{"formula": "HfTiGe2Si2", "sg": "F222", "xc": "GGA-PBE", "bulk modulus [GPa]": 124}
{"formula": "ScBi2SbTe6", "sg": "#8", "case": "two-dimensional crystal, 2 layers", "xc": "PBE+D3(BJ)", "cleavage energy [J/m²]": 0.47}